Relaxed structures from a DFT study of interstitial Zn at the Ga core of the 30° Shockley partial in GaSb (F-43m)

They can include metastable forms and reference structures, such as a clean host or a free molecule. Learned potentials proposed many of the starting structures, and made any amorphous part.

The defect in the perfect supercell (Ga288Sb288Zn), relaxed in r2SCAN:
577
Lattice="22.5373 -21.2484 0 22.5373 21.2484 0 0 0 17.3492" pbc="T T T"
Sb 22.538 -18.593 0.001
Ga 25.042 -17.708 0.001
Sb 25.04 -15.053 0.002
Sb 17.528 -15.049 0.002
Ga 20.032 -14.165 0.002
Ga 27.544 -14.168 0.002
Sb 12.52 -11.507 0.001
Sb 20.031 -11.51 0.001
Sb 27.543 -11.512 0.002
Ga 15.024 -10.623 0.001
Ga 22.534 -10.626 0.002
Ga 30.046 -10.627 0.003
Sb 15.024 -7.967 0.001
Sb 22.528 -7.97 0.004
Sb 30.034 -7.971 0.009
Ga 10.018 -7.081 0
Ga 17.527 -7.083 0.001
Ga 25.028 -7.083 0.007
Ga 32.534 -7.083 0.013
Sb 10.018 -4.426 0.001
Sb 17.529 -4.427 0.001
Sb 25.037 -4.428 0.003
Sb 32.552 -4.426 0.003
Sb 40.071 -4.435 0.002
Ga 5.01 -3.541 0.001
Ga 12.521 -3.541 0.001
Ga 20.032 -3.543 0.001
Ga 27.54 -3.541 0.005
Ga 35.052 -3.523 0.013
Sb 5.01 -0.885 0.001
Sb 12.522 -0.886 0.001
Sb 20.034 -0.888 0
Sb 27.544 -0.885 0.002
Sb 35.055 -0.87 0.009
Sb 42.572 -0.886 0.001
Ga 0.001 -0.001 0.002
Ga 7.514 0 0.001
Ga 15.026 0 0.001
Ga 22.537 -0.001 0.001
Ga 30.047 0.005 0.005
Ga 37.563 0.004 0.003
Sb 7.514 2.655 0.001
Sb 15.026 2.655 0.001
Sb 22.538 2.655 0
Sb 30.048 2.66 0.003
Sb 37.563 2.66 0.002
Ga 10.018 3.54 0.001
Ga 17.531 3.538 0.001
Ga 25.042 3.541 0.001
Ga 40.067 3.544 0.002
Ga 32.549 3.554 0.007
Sb 10.019 6.196 0.001
Sb 17.532 6.192 0.002
Sb 25.043 6.197 0.001
Sb 32.552 6.207 0.004
Ga 12.524 7.083 0.002
Ga 20.035 7.082 0.001
Ga 27.546 7.084 0.001
Ga 35.058 7.087 0.002
Sb 12.531 9.737 0.002
Sb 20.035 9.738 0.001
Sb 27.547 9.74 0.001
Ga 15.042 10.616 0.025
Ga 22.539 10.624 0.001
Ga 30.05 10.627 0.001
Sb 22.544 13.28 0.002
Sb 30.052 13.282 0
Ga 17.542 14.152 0.025
Ga 25.046 14.166 0.001
Sb 25.044 16.822 0.001
Ga 20.034 17.705 0.003
Sb 15.063 13.252 0.051
Ga 21.285 -17.708 2.17
Sb 21.284 -15.052 2.17
Sb 28.799 -15.051 2.17
Ga 16.276 -14.164 2.17
Ga 23.788 -14.167 2.17
Sb 16.275 -11.509 2.17
Sb 23.787 -11.511 2.17
Sb 31.304 -11.51 2.17
Ga 11.268 -10.622 2.17
Ga 18.779 -10.624 2.17
Ga 26.29 -10.626 2.171
Sb 11.269 -7.966 2.169
Sb 18.776 -7.969 2.171
Sb 26.284 -7.97 2.173
Sb 33.815 -7.966 2.169
Ga 13.772 -7.082 2.169
Ga 21.278 -7.084 2.171
Ga 28.786 -7.083 2.175
Ga 36.329 -7.096 2.176
Sb 6.262 -4.425 2.169
Sb 13.773 -4.426 2.169
Sb 21.283 -4.429 2.17
Sb 28.795 -4.427 2.171
Sb 36.312 -4.435 2.169
Ga 8.766 -3.541 2.169
Ga 16.277 -3.542 2.169
Ga 23.786 -3.541 2.171
Ga 31.3 -3.54 2.17
Ga 38.814 -3.544 2.165
Sb 1.255 -0.885 2.17
Sb 8.766 -0.885 2.17
Sb 16.278 -0.887 2.169
Sb 23.788 -0.886 2.17
Sb 31.301 -0.883 2.171
Sb 38.815 -0.887 2.17
Ga 3.758 0.001 2.17
Ga 11.27 -0.001 2.17
Ga 18.782 -0.004 2.169
Ga 26.292 0.001 2.17
Ga 33.802 0.011 2.175
Ga 41.319 -0.001 2.169
Sb 3.758 2.656 2.17
Sb 11.27 2.654 2.17
Sb 18.784 2.651 2.168
Sb 26.293 2.656 2.17
Sb 33.803 2.666 2.173
Sb 41.319 2.655 2.17
Ga 6.262 3.541 2.17
Ga 13.774 3.539 2.17
Ga 21.286 3.54 2.169
Ga 28.796 3.544 2.171
Ga 36.309 3.545 2.171
Sb 13.777 6.193 2.17
Sb 21.288 6.195 2.168
Sb 28.797 6.2 2.17
Sb 36.309 6.2 2.17
Ga 8.766 7.082 2.169
Ga 16.285 7.067 2.177
Ga 23.791 7.082 2.169
Ga 31.299 7.09 2.172
Sb 16.29 9.716 2.181
Sb 23.793 9.738 2.168
Sb 31.301 9.744 2.17
Ga 11.271 10.626 2.165
Ga 18.787 10.621 2.173
Ga 26.296 10.625 2.169
Sb 18.807 13.277 2.181
Sb 26.3 13.281 2.168
Ga 21.304 14.164 2.178
Ga 28.801 14.168 2.168
Sb 21.291 16.82 2.17
Ga 23.793 17.708 2.17
Sb 22.538 -18.593 4.338
Ga 25.042 -17.707 4.338
Sb 17.528 -15.051 4.338
Sb 25.041 -15.052 4.338
Ga 20.032 -14.166 4.338
Ga 27.546 -14.166 4.338
Sb 12.52 -11.507 4.338
Sb 20.031 -11.511 4.338
Sb 27.545 -11.511 4.338
Ga 15.023 -10.623 4.338
Ga 22.534 -10.625 4.338
Ga 30.049 -10.625 4.337
Sb 15.022 -7.968 4.338
Sb 22.531 -7.97 4.339
Sb 30.049 -7.969 4.338
Ga 10.018 -7.081 4.338
Ga 17.524 -7.083 4.338
Ga 25.033 -7.083 4.34
Ga 32.555 -7.084 4.332
Sb 10.018 -4.426 4.338
Sb 17.527 -4.427 4.338
Sb 25.039 -4.427 4.338
Sb 32.554 -4.427 4.337
Sb 40.069 -4.429 4.335
Ga 5.012 -3.54 4.338
Ga 12.521 -3.541 4.338
Ga 20.031 -3.543 4.338
Ga 27.543 -3.541 4.338
Ga 35.059 -3.542 4.333
Sb 5.011 -0.884 4.338
Sb 12.522 -0.886 4.338
Sb 20.034 -0.888 4.338
Sb 27.544 -0.885 4.339
Sb 35.057 -0.885 4.338
Sb 42.572 -0.886 4.338
Ga 0.001 0 4.338
Ga 7.514 0.001 4.338
Ga 15.026 -0.003 4.338
Ga 22.537 -0.001 4.338
Ga 30.047 0.002 4.338
Ga 37.562 0 4.337
Sb 7.514 2.656 4.338
Sb 15.027 2.652 4.338
Sb 22.538 2.655 4.338
Sb 30.048 2.658 4.339
Sb 37.562 2.656 4.338
Ga 10.018 3.541 4.338
Ga 17.534 3.529 4.34
Ga 25.041 3.541 4.338
Ga 32.55 3.549 4.34
Ga 40.066 3.541 4.338
Sb 10.019 6.197 4.338
Sb 17.539 6.18 4.34
Sb 25.043 6.197 4.338
Sb 32.552 6.204 4.339
Ga 12.524 7.081 4.337
Ga 20.039 7.078 4.339
Ga 27.545 7.085 4.338
Ga 35.057 7.086 4.338
Sb 12.524 9.738 4.335
Sb 20.042 9.733 4.339
Sb 27.547 9.74 4.338
Ga 15.031 10.618 4.338
Ga 22.544 10.622 4.339
Ga 30.049 10.629 4.338
Sb 15.033 13.275 4.343
Sb 22.557 13.278 4.34
Sb 30.052 13.284 4.338
Ga 17.537 14.163 4.338
Ga 25.056 14.166 4.34
Sb 25.047 16.822 4.338
Ga 20.036 17.706 4.337
Ga 21.285 -17.708 6.507
Sb 21.285 -15.052 6.507
Sb 28.799 -15.051 6.506
Ga 16.276 -14.165 6.506
Ga 23.789 -14.167 6.506
Sb 16.275 -11.509 6.506
Sb 23.787 -11.511 6.506
Sb 31.303 -11.51 6.506
Ga 11.268 -10.621 6.507
Ga 18.779 -10.625 6.506
Ga 26.291 -10.625 6.506
Sb 11.269 -7.966 6.507
Sb 18.775 -7.969 6.506
Sb 26.288 -7.969 6.505
Sb 33.809 -7.97 6.501
Ga 13.772 -7.082 6.507
Ga 21.277 -7.084 6.505
Ga 28.792 -7.083 6.503
Ga 36.314 -7.085 6.493
Sb 6.263 -4.425 6.507
Sb 13.773 -4.427 6.507
Sb 21.282 -4.428 6.506
Sb 28.796 -4.427 6.506
Sb 36.313 -4.429 6.501
Ga 8.766 -3.54 6.507
Ga 16.276 -3.542 6.507
Ga 23.786 -3.541 6.506
Ga 31.299 -3.54 6.503
Ga 38.818 -3.542 6.503
Sb 1.254 -0.885 6.507
Sb 8.766 -0.885 6.507
Sb 16.278 -0.887 6.507
Sb 23.788 -0.886 6.507
Sb 31.301 -0.884 6.506
Sb 38.815 -0.886 6.506
Ga 3.758 0.001 6.507
Ga 11.27 0 6.507
Ga 18.783 -0.006 6.508
Ga 26.291 0.001 6.506
Ga 33.804 0.005 6.503
Ga 41.32 0 6.506
Sb 18.785 2.647 6.508
Sb 3.758 2.656 6.507
Sb 11.27 2.655 6.506
Sb 26.293 2.657 6.507
Sb 33.804 2.661 6.506
Sb 41.319 2.656 6.506
Ga 6.262 3.541 6.506
Ga 13.775 3.538 6.506
Ga 21.287 3.538 6.507
Ga 28.796 3.545 6.506
Ga 36.309 3.544 6.506
Sb 13.776 6.193 6.504
Sb 21.29 6.193 6.508
Sb 28.797 6.2 6.507
Sb 36.309 6.199 6.506
Ga 8.766 7.082 6.506
Ga 16.284 7.069 6.503
Ga 23.792 7.081 6.508
Ga 31.299 7.091 6.505
Sb 16.288 9.722 6.499
Sb 23.795 9.736 6.508
Sb 31.301 9.745 6.506
Ga 11.271 10.621 6.503
Ga 18.789 10.62 6.506
Ga 26.297 10.625 6.507
Sb 18.801 13.277 6.498
Sb 26.303 13.28 6.508
Ga 21.302 14.165 6.503
Ga 28.804 14.168 6.508
Sb 21.292 16.821 6.504
Ga 23.794 17.707 6.506
Sb 15.067 13.251 8.617
Sb 22.538 -18.593 8.675
Ga 25.042 -17.708 8.675
Sb 17.528 -15.05 8.675
Sb 25.041 -15.052 8.675
Ga 20.032 -14.166 8.675
Ga 27.545 -14.168 8.675
Sb 12.52 -11.506 8.675
Sb 20.03 -11.511 8.675
Sb 27.543 -11.511 8.674
Ga 15.024 -10.622 8.675
Ga 22.534 -10.626 8.674
Ga 30.048 -10.627 8.674
Sb 15.023 -7.967 8.675
Sb 22.528 -7.97 8.672
Sb 30.04 -7.971 8.673
Ga 10.018 -7.081 8.676
Ga 17.527 -7.083 8.675
Ga 25.028 -7.084 8.669
Ga 32.543 -7.082 8.658
Sb 10.018 -4.426 8.676
Sb 17.528 -4.427 8.676
Sb 25.037 -4.428 8.674
Sb 32.551 -4.425 8.672
Sb 40.075 -4.429 8.669
Ga 5.011 -3.54 8.676
Ga 12.522 -3.541 8.676
Ga 20.032 -3.544 8.676
Ga 27.54 -3.541 8.672
Ga 35.053 -3.531 8.659
Sb 5.01 -0.885 8.675
Sb 12.522 -0.886 8.675
Sb 20.034 -0.889 8.677
Sb 27.544 -0.885 8.675
Sb 35.056 -0.876 8.674
Sb 42.573 -0.885 8.675
Ga 0.002 0 8.675
Ga 7.514 0 8.675
Ga 15.026 -0.001 8.675
Ga 22.537 -0.001 8.676
Ga 30.047 0.005 8.672
Ga 37.564 0.003 8.674
Sb 7.514 2.655 8.675
Sb 15.027 2.654 8.675
Sb 22.539 2.654 8.677
Sb 30.048 2.661 8.674
Sb 37.562 2.659 8.674
Ga 10.018 3.54 8.675
Ga 17.532 3.534 8.675
Ga 25.042 3.541 8.676
Ga 40.067 3.542 8.675
Ga 32.549 3.555 8.669
Sb 10.018 6.195 8.675
Sb 17.535 6.187 8.673
Sb 25.043 6.197 8.677
Sb 32.551 6.208 8.673
Ga 12.524 7.076 8.674
Ga 20.037 7.079 8.675
Ga 27.546 7.084 8.676
Ga 35.057 7.087 8.674
Sb 12.526 9.731 8.669
Sb 20.039 9.735 8.675
Sb 27.548 9.74 8.677
Ga 15.038 10.597 8.665
Ga 22.542 10.623 8.675
Ga 30.05 10.627 8.676
Sb 22.549 13.279 8.673
Sb 30.053 13.283 8.677
Ga 17.559 14.163 8.665
Ga 25.05 14.166 8.675
Sb 25.045 16.822 8.675
Ga 20.041 17.707 8.674
Ga 21.287 -17.706 10.844
Sb 21.284 -15.051 10.844
Sb 28.795 -15.055 10.844
Ga 16.277 -14.162 10.843
Ga 23.788 -14.167 10.843
Sb 16.276 -11.507 10.844
Sb 23.785 -11.512 10.843
Sb 31.295 -11.516 10.844
Ga 11.269 -10.622 10.844
Ga 18.78 -10.623 10.844
Ga 26.288 -10.628 10.842
Sb 11.27 -7.967 10.845
Sb 18.778 -7.968 10.844
Sb 26.273 -7.972 10.837
Sb 33.794 -7.987 10.825
Ga 13.773 -7.082 10.844
Ga 21.282 -7.084 10.844
Ga 28.769 -7.084 10.829
Ga 36.372 -7.126 10.784
Sb 6.262 -4.426 10.844
Sb 13.773 -4.426 10.844
Sb 21.284 -4.429 10.844
Sb 28.789 -4.428 10.842
Sb 36.324 -4.41 10.825
Ga 8.766 -3.541 10.844
Ga 16.277 -3.542 10.844
Ga 23.787 -3.542 10.844
Ga 31.289 -3.532 10.831
Ga 38.835 -3.533 10.84
Sb 1.254 -0.886 10.844
Sb 8.766 -0.886 10.844
Sb 16.278 -0.886 10.844
Sb 23.789 -0.886 10.844
Sb 31.3 -0.876 10.842
Sb 38.818 -0.877 10.844
Ga 3.758 -0.001 10.844
Ga 11.27 -0.001 10.844
Ga 18.782 -0.002 10.845
Ga 26.293 0 10.844
Ga 33.797 0.028 10.83
Ga 41.324 0.004 10.845
Sb 3.756 2.655 10.844
Sb 11.27 2.654 10.844
Sb 18.783 2.653 10.845
Sb 26.294 2.656 10.845
Sb 33.801 2.677 10.837
Sb 41.32 2.659 10.844
Ga 6.26 3.538 10.844
Ga 13.774 3.539 10.844
Ga 21.286 3.54 10.845
Ga 28.797 3.544 10.844
Ga 36.311 3.548 10.842
Sb 13.775 6.194 10.844
Sb 21.287 6.196 10.845
Sb 28.798 6.199 10.845
Sb 36.31 6.203 10.843
Ga 8.763 7.076 10.844
Ga 16.283 7.071 10.84
Ga 23.791 7.082 10.845
Ga 31.301 7.087 10.844
Sb 16.286 9.723 10.838
Sb 23.792 9.738 10.845
Sb 31.302 9.742 10.845
Ga 11.267 10.601 10.839
Ga 18.787 10.62 10.843
Ga 26.295 10.625 10.844
Sb 18.799 13.277 10.838
Sb 26.297 13.281 10.845
Ga 21.299 14.165 10.84
Ga 28.8 14.168 10.845
Sb 21.29 16.821 10.844
Ga 23.793 17.707 10.844
Sb 22.536 -18.594 13.013
Ga 25.04 -17.712 13.013
Sb 25.035 -15.057 13.013
Sb 17.532 -15.043 13.013
Ga 20.036 -14.162 13.013
Ga 27.538 -14.177 13.013
Sb 12.521 -11.507 13.013
Sb 20.033 -11.507 13.013
Sb 27.531 -11.524 13.012
Ga 15.025 -10.623 13.013
Ga 22.537 -10.624 13.013
Ga 30.033 -10.649 13.014
Sb 15.024 -7.968 13.013
Sb 22.532 -7.969 13.013
Sb 29.968 -7.996 13.01
Ga 10.018 -7.081 13.013
Ga 17.527 -7.083 13.013
Ga 25.035 -7.083 13.013
Ga 32.465 -7.127 13.033
Sb 10.018 -4.426 13.013
Sb 17.529 -4.427 13.013
Sb 25.038 -4.427 13.013
Sb 32.531 -4.411 13.014
Sb 40.071 -4.427 13.013
Ga 5.01 -3.541 13.013
Ga 12.521 -3.541 13.013
Ga 20.033 -3.543 13.013
Ga 27.541 -3.541 13.013
Ga 35.07 -3.442 13.033
Sb 5.009 -0.886 13.013
Sb 12.522 -0.885 13.013
Sb 20.034 -0.888 13.013
Sb 27.545 -0.885 13.013
Sb 42.572 -0.885 13.013
Sb 35.057 -0.799 13.011
Ga 0.001 -0.002 13.013
Ga 7.513 -0.001 13.013
Ga 15.026 -0.001 13.013
Ga 22.537 -0.001 13.013
Ga 30.047 0.004 13.014
Ga 37.58 0.024 13.015
Sb 7.513 2.655 13.013
Sb 15.026 2.655 13.013
Sb 22.538 2.655 13.013
Sb 30.049 2.659 13.013
Sb 37.57 2.674 13.013
Ga 10.018 3.539 13.013
Ga 17.531 3.539 13.013
Ga 25.042 3.541 13.013
Ga 32.551 3.549 13.013
Ga 40.074 3.552 13.013
Sb 10.017 6.194 13.013
Sb 17.531 6.194 13.014
Sb 25.042 6.197 13.013
Sb 32.553 6.203 13.013
Ga 12.522 7.08 13.012
Ga 20.034 7.082 13.013
Ga 27.546 7.084 13.013
Ga 35.058 7.086 13.013
Sb 12.522 9.734 13.013
Sb 20.035 9.738 13.015
Sb 27.547 9.74 13.013
Ga 15.034 10.603 13.005
Ga 22.539 10.624 13.013
Ga 30.05 10.627 13.013
Sb 15.063 13.253 13.034
Sb 22.542 13.28 13.014
Sb 30.052 13.282 13.013
Ga 17.552 14.164 13.004
Ga 25.044 14.166 13.014
Sb 25.044 16.821 13.013
Ga 20.036 17.706 13.013
Ga 35.142 -6.257 13.158
Ga 21.288 -17.704 15.182
Sb 28.793 -15.059 15.182
Sb 21.285 -15.049 15.182
Ga 16.277 -14.163 15.182
Ga 23.789 -14.166 15.182
Sb 16.276 -11.508 15.182
Sb 23.786 -11.511 15.182
Sb 31.292 -11.524 15.183
Ga 11.269 -10.622 15.182
Ga 18.78 -10.624 15.182
Ga 26.289 -10.627 15.184
Sb 11.27 -7.967 15.181
Sb 18.778 -7.968 15.182
Sb 26.274 -7.971 15.188
Sb 33.804 -7.995 15.222
Ga 13.773 -7.082 15.181
Ga 21.282 -7.084 15.182
Ga 28.772 -7.084 15.197
Sb 6.262 -4.426 15.182
Sb 13.773 -4.426 15.181
Sb 21.284 -4.428 15.181
Sb 28.789 -4.428 15.184
Sb 36.334 -4.416 15.222
Ga 8.766 -3.541 15.181
Ga 16.277 -3.542 15.181
Ga 23.787 -3.542 15.182
Ga 31.288 -3.532 15.196
Ga 38.83 -3.525 15.183
Sb 1.253 -0.887 15.182
Sb 8.766 -0.885 15.182
Sb 16.278 -0.886 15.181
Sb 23.789 -0.886 15.181
Sb 31.3 -0.876 15.184
Sb 38.823 -0.872 15.183
Ga 3.756 -0.002 15.182
Ga 11.27 0 15.182
Ga 18.782 -0.002 15.181
Ga 26.293 0 15.182
Ga 33.799 0.025 15.197
Ga 41.326 0.009 15.182
Sb 3.755 2.653 15.182
Sb 11.27 2.655 15.182
Sb 18.783 2.653 15.181
Sb 26.294 2.656 15.182
Sb 33.802 2.676 15.188
Sb 41.322 2.663 15.182
Ga 6.258 3.536 15.182
Ga 13.774 3.541 15.181
Ga 21.286 3.541 15.181
Ga 28.797 3.544 15.182
Ga 36.311 3.548 15.184
Sb 13.775 6.196 15.182
Sb 21.287 6.196 15.182
Sb 28.798 6.199 15.182
Sb 36.31 6.203 15.182
Ga 8.759 7.072 15.182
Ga 16.28 7.082 15.184
Ga 23.79 7.083 15.181
Ga 31.301 7.087 15.182
Sb 16.277 9.736 15.189
Sb 23.791 9.739 15.182
Sb 31.302 9.742 15.181
Ga 11.258 10.602 15.183
Ga 18.781 10.626 15.181
Ga 26.294 10.625 15.181
Sb 18.784 13.282 15.189
Sb 26.297 13.281 15.182
Ga 21.287 14.164 15.184
Ga 28.8 14.167 15.181
Sb 21.287 16.82 15.182
Ga 23.79 17.706 15.182
Zn 36.386 -7.136 15.308
